## Pd5AuAs (palladium gold arsenide) (P4/mmm, No. 123), point defect V_{Au}×, pure-element reservoirs, 28-atom supercell
PET-OMAD-S (machine-learned potential) results
formation energy E_f: 1.9 eV

## intermetallic TiPd4 (I4/m, No. 87), (0 0 1) surface plane, 3.8 Å thick layer
DFT (r2SCAN) results
mean nearest-neighbour distance: 2.461 angstrom
height difference between the highest and lowest nuclei in the film: 1.999 angstrom
smallest interatomic separation: 2.461 angstrom